First-principles data

a-InGaZnO4 at a low density of 4.75 g/cm³, Zn atom (bonded to 4 O at 1.91 to 2.02 Å), undefected host, quenched structure no. 2 by HSE06 on r2SCAN geometries (remark: such values missed their lab check; a learned potential made the glass) → zinc-67 quadrupolar coupling C_Q -22.1 MHz
amorphous In-Ga-Zn-O (In:Ga:Zn = 1:1:2), Zn atom (bonded to 4 O at 1.94 to 2.02 Å), undefected host, quenched structure no. 3 by HSE06 on r2SCAN geometries (remark: such values missed their lab check; a learned potential made the glass) → zinc-67 quadrupolar coupling C_Q -5.8 MHz